Computed values

According to HSE06, the (110) surface of NbNi2Al [P4/mmm] (9.8 Å film) (remark: doubtful: it includes the strain energy of another functional's geometry) has a surface energy per unit area of 2.1 J/m².